Q: What does DFT (r2SCAN) give for h-tungstia in P6/mmm?
A: The m_e* is 0.28 m_0.
Experimentally, WO3 (P21/c) has an electron mass of 0.9 m_e (298 K, approximate value).

Q: What does LDA+U give for Hf3TiO8 in C222 (+2% (001) biaxial strain, out-of-plane dimension fixed)?
A: The computed band gap is 3.1 eV.